First-principles data

At the one-shot HSE06 on r2SCAN+rVV10 orbitals and geometries level, a free-standing (001) film of 6 cation layers cut from polar orthorhombic (Pca21) ZrO2 (polar axis c, 1×2 cell, with 2 × (OH⁻ added on the positive face and H⁺ added on the negative face), doped with 1 Sn for Zr per 53 Å² cell, dopants in the outermost cation layer at the polarization's positive face) (remark: not checked against measurements) shows a solution energy (taking up rutile SnO2 and giving off monoclinic ZrO2) of -0.024 eV per Sn.